Calculated properties

* Nb<sub>3</sub>Au<sub>2</sub> [I4/mmm, tetragonal], Mo<sub>Au</sub> defect, substitution level 1/10: HSEsol electronic density of states near the Fermi level (within about 0.4 eV) 0.520 states/eV per atom
* FrZnI<sub>3</sub>(010) slab [Cmc2<sub>1</sub>, orthorhombic], 14.7 Å thick layer: HSE06 hybrid DFT E<sub>surf</sub> 0.05 J/m²